Simulation summary

Calculations on lithium substituting for zinc next to a vacancy on the oxygen sublattice in zincite (zinc oxide) with r²SCAN yield a metastable transition level above valence band (+1/0) of 1.47 eV and a metastable transition level above valence band (0/-1) of 0.99 eV.
Calculations on interstitial vanadium in gallium vanadate (space group Cmcm, No. 63) with r2SCAN with HSE06 band edges yield an emission width at 300 K (electron capture at charge +5) of 0.53 eV.
With r²SCAN, we obtain for a random alloy of Au3In0.75Sc0.25 (space group Pmmn) a mean nearest neighbour distances (Au–In) of 2.96 Å and a mean nearest neighbour distances (Au–Sc) of 2.93 Å.
Calculations on a (011) slab of Sr-Mg-Ga compound SrMg5Ga2 (space group Immm, No. 71) (terminated by half a layer of Sr over Mg) with r²SCAN yield an outer atoms move out from slab middle (Sr) of -0.41 Å.
With r2SCAN+rVV10, we obtain for the (001) surface of Al4(P2S6)3 (space group C2) (ending in 9 S over 3 P, from the bulk band edges) an electron affinity of 3.9 eV.
With r2SCAN+rVV10, we obtain for the Br3RhTe6(10-10) surface (space group R-3c, No. 167) (terminated by Br over Te, Te, Te and RhBr) an outer atoms move out from slab middle (Br) of 0.00 Å.
With r2SCAN with HSE06 band edges, we obtain for a vacancy on the gallium sublattice in ordered Ga0.25Al0.75N (space group Pmn2_1, No. 31) a zero phonon line (electron capture at charge -2) of 1.77 eV, a relaxation energy (electron capture at charge -2) of 0.67 eV, a mean phonon energy (electron capture at charge -2) of 80 meV, a lower bound on the Huang Rhys factor (electron capture at charge -2) of 8.3, a classical barrier to nonradiative capture (electron capture at charge -2) of 0.45 eV and an emission peak if radiative (electron capture at charge -2) of 1.10 eV.
Calculations on the H2O5Sr3V2(103) surface (space group Immm, No. 71) (terminated by H over Sr and VO, from the bulk band edges) with HSE yield an ionization potential of 4.6 eV.